Calculated properties

crystal & space group & functional & N(E) within ~0.2 eV of E$_F$ [states/eV per atom] & average Fermi velocity [10⁵ m/s] \\
\hline
RuSi & No. 187 & rSCAN & 0.580 & 6.480 \\